First-principles data

ZrTi2O6 (C2, #5) by GW (G0W0@r2SCAN) => computed largest spacing between adjacent energy levels near the Fermi level 6.491 eV, computed HOMO-LUMO gap 6.491 eV
Cd2HgZn3Te6 (Pm), neutral Cd vacancy (site 1 of 2), 24-atom cell by r2SCAN meta-GGA => computed largest spacing between adjacent energy levels near the Fermi level 1.050 eV, computed HOMO-LUMO gap 0.000 eV